| formula | space group | system | functional | one-dimensional root-mean-square displacement of lead at 298 K from r2SCAN [angstrom] |
|---|---|---|---|---|
| Ca7O48PbPd8Te8 | No. 147 | element: Pb | r²SCAN, harmonic | 0.084 |